DFT results

Compound & Symmetry & measured & Theory & Result \\
\hline
Mg2K2Ge2O7 & P-31m & - & r2SCAN shifted to the HSE06 gap & zero-frequency electronic refractive index 1.72; electronic dielectric constant 2.96; refractive index at a wavelength of 589 nm 1.74; optical birefringence (λ → ∞) 0.032; refractive-index anisotropy at 589 nm 0.034; Abbe's number 52 \\
CrP2O7 & P21/c & - & r2SCAN+U shifted to the HSE06 gap & zero-frequency electronic refractive index 1.92; electronic dielectric constant 3.70; refractive index at a wavelength of 589 nm 2.15; optical birefringence (λ → ∞) 0.120; refractive-index anisotropy at 589 nm 0.236; absorption threshold for vertical transitions at α = 1 μm⁻¹ 2.33 eV \\
V5TlSe8 & Cm & - & r2SCAN shifted to the HSE06 gap & zero-frequency electronic refractive index 3.79; electronic dielectric constant 14.4; refractive index at a wavelength of 589 nm 3.24; optical birefringence (λ → ∞) 0.179; refractive-index anisotropy at 589 nm 0.476; absorption threshold for vertical transitions at α = 1 μm⁻¹ 0.90 eV \\
barium sulfate & P21/c & BaSO4 (barite, Pnma): size of the birefringence 0.012 (at 589 nm, approximate value); BaSO4 (rhombic, Pnma): refractive index 1.64 (anisotropic) & r2SCAN shifted to the HSE06 gap & zero-frequency electronic refractive index 1.64; electronic dielectric constant 2.69; refractive index at a wavelength of 589 nm 1.65; optical birefringence (λ → ∞) 0.027; refractive-index anisotropy at 589 nm 0.028; Abbe's number 77 \\
CuLuBaS3 & Cmcm & - & r2SCAN shifted to the HSE06 gap & zero-frequency electronic refractive index 2.43; electronic dielectric constant 5.89; refractive index at a wavelength of 589 nm 2.56; optical birefringence (λ → ∞) 0.068; refractive-index anisotropy at 589 nm 0.076; absorption threshold for vertical transitions at α = 1 μm⁻¹ 2.77 eV \\
NH4HS2O7 & P21/c & - & r2SCAN+rVV10 shifted to the HSE06 gap & zero-frequency electronic refractive index 1.55; electronic dielectric constant 2.40; refractive index at a wavelength of 589 nm 1.56; optical birefringence (λ → ∞) 0.029; refractive-index anisotropy at 589 nm 0.030; Abbe's number 81 \\
CdCa3S4 & P4/mmm & - & r2SCAN shifted to the HSE06 gap & zero-frequency electronic refractive index 2.29; electronic dielectric constant 5.26; refractive index at a wavelength of 589 nm 2.42; optical birefringence (λ → ∞) 0.018; refractive-index anisotropy at 589 nm 0.028; absorption threshold for vertical transitions at α = 1 μm⁻¹ 2.90 eV \\
ZnPbK2Cl6 & R-3 & - & r2SCAN shifted to the HSE06 gap + SOC & zero-frequency electronic refractive index 1.86; electronic dielectric constant 3.45; refractive index at a wavelength of 589 nm 1.92; optical birefringence (λ → ∞) 0.044; refractive-index anisotropy at 589 nm 0.049; Abbe's number 20 \\